{"formula": "Ta4NiGe", "sg": "I422, #97", "xc": "r2SCAN, from the Fermi surface", "mean plasma frequency [eV]": 2.02}